We ran r2SCAN+rVV10 on 2H-WS2 (space group P63/mmc) (at 300 K) and found that its median free path (heat carriers) is 350 nm, its median speed (heat carriers) is 3.0 km/s and its median lifetime (heat carriers) is 64 ps.

We ran r2SCAN meta-GGA on Mg6PdO8 (space group Fm-3m) (at 600 K) and found that its median free path (heat carriers) is 21 nm, its median speed (heat carriers) is 4.7 km/s and its median lifetime (heat carriers) is 4.2 ps.

We ran r2SCAN meta-GGA on Sr<sub>2</sub>NaIO<sub>6</sub> (space group P2<sub>1</sub>/c, monoclinic) (temp. 600 K) and found that its median free path (heat carriers) is 11 nm, its median speed (heat carriers) is 2.7 km/s and its median lifetime (heat carriers) is 3.8 ps.

When BeCdSn<sub>2</sub>As<sub>4</sub> (beryllium cadmium tin arsenide) (space group I-42m, tetragonal) (temp. 600 K) is calculated with r2SCAN+rVV10, the median free path (heat carriers) is 100 nm, the median speed (heat carriers) is 2.1 km/s and the median lifetime (heat carriers) is 38 ps.

When potassium tetrafluorocobaltate(II) (space group C2/m, monoclinic) (temp. 300 K) is calculated with r2SCAN+U, the median free path (heat carriers) is 5.6 nm, the median speed (heat carriers) is 2.6 km/s and the median lifetime (heat carriers) is 2.0 ps.

We ran r2SCAN meta-GGA on wurtzite-stannite MnCu<sub>2</sub>SiS<sub>4</sub> (temp. 300 K) and found that its median free path (heat carriers) is 120 nm, its median speed (heat carriers) is 2.5 km/s and its median lifetime (heat carriers) is 36 ps.

We ran r2SCAN+rVV10 on Cu<sub>2</sub>SiTe<sub>3</sub> (space group Cc, monoclinic) (temp. 300 K) and found that its median free path (heat carriers) is 150 nm, its median speed (heat carriers) is 2.1 km/s and its median lifetime (heat carriers) is 65 ps.

We ran r2SCAN meta-GGA on ZnLi<sub>2</sub>GeSe<sub>4</sub> (space group Pc, monoclinic) (temp. 300 K) and found that its median free path (heat carriers) is 90 nm, its median speed (heat carriers) is 1.9 km/s and its median lifetime (heat carriers) is 43 ps.

When CaSbAsO<sub>6</sub> (space group P-31c, trigonal) (temp. 300 K) is calculated with r2SCAN meta-GGA, the median free path (heat carriers) is 41 nm, the median speed (heat carriers) is 3.3 km/s and the median lifetime (heat carriers) is 13 ps.

When InAsS<sub>4</sub> (space group I-4, tetragonal) (temp. 600 K) is calculated with r2SCAN+rVV10, the median free path (heat carriers) is 15 nm, the median speed (heat carriers) is 2.0 km/s and the median lifetime (heat carriers) is 6.9 ps.

We ran r2SCAN+U on CoMnP<sub>2</sub>O<sub>8</sub> (space group P2<sub>1</sub>/m, monoclinic) (temp. 600 K) and found that its median free path (heat carriers) is 14 nm, its median speed (heat carriers) is 3.4 km/s and its median lifetime (heat carriers) is 3.8 ps.

When RhBr3 (space group C2/m) (at 600 K) is calculated with r2SCAN+rVV10, the median free path (heat carriers) is 20 nm, the median speed (heat carriers) is 1.8 km/s and the median lifetime (heat carriers) is 10 ps.

When ZnMnCr4Te8 (space group F-43m) (at 600 K) is calculated with r2SCAN+rVV10, the median free path (heat carriers) is 56 nm, the median speed (heat carriers) is 1.9 km/s and the median lifetime (heat carriers) is 28 ps.

We ran r2SCAN meta-GGA on BeCdSn<sub>2</sub>P<sub>4</sub> (beryllium cadmium tin phosphide) (space group I-4, tetragonal) (temp. 600 K) and found that its median free path (heat carriers) is 160 nm, its median speed (heat carriers) is 2.5 km/s and its median lifetime (heat carriers) is 54 ps.

When Li<sub>2</sub>BaMgP<sub>2</sub>O<sub>8</sub> (space group P-3, trigonal) (temp. 300 K) is calculated with r2SCAN meta-GGA, the median free path (heat carriers) is 30 nm, the median speed (heat carriers) is 3.5 km/s and the median lifetime (heat carriers) is 7.2 ps.

When PdInF6 (space group P-1) (at 300 K) is calculated with r2SCAN meta-GGA, the median free path (heat carriers) is 19 nm, the median speed (heat carriers) is 2.7 km/s and the median lifetime (heat carriers) is 6.5 ps.

When Y<sub>2</sub>TeO<sub>6</sub> (space group P2<sub>1</sub>/c, monoclinic) (temp. 600 K) is calculated with r2SCAN meta-GGA, the median free path (heat carriers) is 15 nm, the median speed (heat carriers) is 2.9 km/s and the median lifetime (heat carriers) is 4.3 ps.

When SnGeVO6 (space group P42nm) (at 300 K) is calculated with r2SCAN+U, the median free path (heat carriers) is 59 nm, the median speed (heat carriers) is 4.1 km/s and the median lifetime (heat carriers) is 11 ps.

When Dy3NiGaSe7 (space group P63) (at 600 K) is calculated with r2SCAN meta-GGA, the median free path (heat carriers) is 11 nm, the median speed (heat carriers) is 1.9 km/s and the median lifetime (heat carriers) is 5.5 ps.

When Mg<sub>30</sub>CdZnO<sub>32</sub> (magnesium cadmium zinc oxide) (space group P4/mmm, tetragonal) (temp. 600 K) is calculated with r2SCAN meta-GGA, the median free path (heat carriers) is 120 nm, the median speed (heat carriers) is 5.9 km/s and the median lifetime (heat carriers) is 21 ps.

We ran r2SCAN meta-GGA on Pr<sub>4</sub>K<sub>5</sub>Si<sub>4</sub>O<sub>16</sub>F (space group I-4, tetragonal) (temp. 600 K) and found that its median free path (heat carriers) is 14 nm, its median speed (heat carriers) is 2.9 km/s and its median lifetime (heat carriers) is 3.0 ps.

We ran r2SCAN+rVV10 on AuAlSe<sub>2</sub> (gold aluminum selenide) (space group P4<sub>2</sub>/m, tetragonal) (temp. 600 K) and found that its median free path (heat carriers) is 6.8 nm, its median speed (heat carriers) is 1.5 km/s and its median lifetime (heat carriers) is 6.6 ps.

We ran r2SCAN meta-GGA on Li6UO6 (space group R-3m) (at 600 K) and found that its median free path (heat carriers) is 18 nm, its median speed (heat carriers) is 3.2 km/s and its median lifetime (heat carriers) is 5.8 ps.

We ran r2SCAN meta-GGA on SrCuS<sub>2</sub>O<sub>8</sub> (space group P-1, triclinic) (temp. 300 K) and found that its median free path (heat carriers) is 5.6 nm, its median speed (heat carriers) is 2.5 km/s and its median lifetime (heat carriers) is 2.1 ps.